Compound & Space group & System & Theory & Remark & Result \\
\hline
Zn$_{2}$HgS$_{3}$ & - & (11$\bar{2}$0)-oriented film, about 8 Å thick (on the ordered crystal's own axes), with Te for the outermost S & HSEsol & - & theoretical smallest direct gap 2.610 eV \\
CoNaF$_{3}$(001) surface & Pnma & 10.7 Å film & HSE06 & not the ground state & theoretical band gap 4.67 eV \\